Simulation summary

Formula, Symmetry, Functional, Remark, E_form [eV/atom]
Fe6Cu3PdIr2, P4/mmm, SCAN+rVV10, doubtful: it includes the strain energy of another functional's geometry, -0.01